First-principles data

formula	space group	method	result	measured
calcium palladium fluoride (Ca₂PdF₆)	No. 64	r2SCAN	stiffness coefficient c11 171 GPa; stiffness coefficient c12 60.7 GPa; stiffness coefficient c13 60.6 GPa; stiffness coefficient c22 123 GPa; stiffness coefficient c23 57.9 GPa; stiffness coefficient c33 126 GPa	-
KScSn2Br8	P2/m	r2SCAN+rVV10 shifted to the HSE06 gap	optical absorption edge at 1 μm⁻¹ (direct transitions only) 3.04 eV; computed absorption onset energy minus bandgap 0.08 eV; optical absorption edge at 10 μm⁻¹ (direct transitions only) 3.38 eV; α_direct at λ = 589 nm 0.00 per μm; ideal solar cell efficiency for a 0.5 μm thick absorber with direct absorption only 3.9 %	-
Bi2MgAlO6	P21/c	r2SCAN	absolute value of the nuclear quadrupole coupling constant of magnesium 1.62 MHz; highest Mg NQR frequency 0.431 MHz; principal component of the electric field gradient at the aluminum site 0.30 ×10²¹ V/m²; EFG asymmetry parameter η at the Al site 0.19; absolute value of the nuclear quadrupole coupling constant of aluminum 1.07 MHz; highest Al NQR frequency 0.320 MHz	-
VO(OH)	Pnma	r2SCAN+U	energy above the convex hull 0.0 meV per atom; mass per unit volume 3.96 g/cc	density 4 g/cm³ (montroseite)